At the HSE06 hybrid DFT level, the (11-20) surface of LaAuAs in P3m1 (8.8 Å thick film) (remark: doubtful: it includes the strain energy of another functional's geometry) shows an E_surf of 0.84 J m⁻².

At the HSE06 hybrid DFT level, the (100) surface of CaRh2Si2 in I4/mmm (8.1 Å thick film) shows a work function Φ of 4.16 eV.

According to r2SCAN meta-GGA, Zr replacing Ti (ZrTi) in TiCuSn4 in P4/mcc (1/4 substitution) has a density of states within about 0.4 eV of the Fermi energy of 0.587 states/eV per atom.

According to HSE06 hybrid DFT, LiScAuAl in F-43m has a computed band gap of 0.64 eV.

At the HISS level, the (10-11) surface of TaCo6Si6 in P6/mmm (7.3 Å thick film) shows a density of states within about 0.2 eV of the Fermi energy of 0.329 states/eV per atom.

At the GGA-PBEsol level, Cs2CaZn2Se2S2 in C2/m shows an effective mass of electrons of 0.25 m0.

At the PET-OMat-S (machine-learned potential) level, IrNi5 in Amm2 shows a K0 of 215 GPa.

According to HSE06 hybrid DFT, Hg replacing Al (HgAl) (site 2 of 2) in Ga2AlN3 in Pm (1/8 substitution) (remark: doubtful: it includes the strain energy of another functional's geometry) has a substitution energy of 7.72 eV.

At the r2SCAN+rVV10 level, a sheet of Hf2ZrS4Se2 in Cm (1 layer thick) (remark: doubtful: it includes the strain energy of another functional's geometry) shows a formation energy of -1.70 eV atom⁻¹.

At the vdW-DF-C09 level, the (11-20) surface of Mg3TiRh4 in R-3m (10.9 Å film) shows a work function Φ of 4.01 eV.

According to MACE-MPA-0 (machine-learned potential), the (11-20) surface of Ca2LaZn2Ga2 in R-3m (8.8 Å film) has an E_surf of 0.83 J m⁻².

At the GGA-PBEsol level, a neutral In-on-P antisite (InP) in In2GaP2As in P-3m1 (24-atom cell, chemical potentials of the pure elements) shows a defect formation enthalpy ΔHf of 0.27 eV.

According to r2SCAN meta-GGA, the (100) surface of HfGe2BiO8 in I-4m2 (10.2 Å thick film) has a density of states within about 0.2 eV of the Fermi energy of 0.199 states/eV per atom.

At the r2SCAN+D3(BJ) level, Sb substituting for S (site 5 of 10) in Ta2NbMo2S10 in P1 (1 in 20) shows a density of states within about 0.4 eV of the Fermi energy of 0.391 states/eV per atom.

According to mBEEF, BaN3Cl in P21/m has a formation energy of -1.09 eV atom⁻¹.

According to DFT-LDA, Ti2CrIr in P4/mmm has a density of states within about 0.4 eV of the Fermi energy of 0.858 states/eV per atom.